Calculated properties

PET-OMat-S (machine-learned potential) gives RePd₉ [P-6m2] a modulus of rigidity (Hill average) of 45.94 GPa, a VRH Young's modulus of 126.6 GPa, a C11 of 251.3 GPa, a C12 of 155.9 GPa, a C13 of 116.7 GPa and a C33 of 274.8 GPa.